First-principles data

According to r2SCAN+rVV10+SOC, Ni substituting for Al (13-fold site) in LaIr2PdAl4 (R-3m) (1 in 16) has a DOS within ~0.4 eV of EF of 0.414 states/eV per atom.
According to SCAN, A15 triniobium aluminide (Pm3̄n) has a DOS within ~0.4 eV of EF of 1.235 states/eV per atom.